Simulation summary

Au11 Ga1 Sr1 (C2/m), (110)-oriented surface, slab: large by the study of adsorption in BEEF-vdW (on RPBE's structures) -> BEEF-vdW ensemble standard deviation of the COOH adsorption energy 0.25 eV, BEEF-vdW ensemble standard deviation of the HCOO adsorption energy 0.24 eV, BEEF-vdW ensemble standard deviation of E_ads(COOH) − E_ads(HCOO) 0.17 eV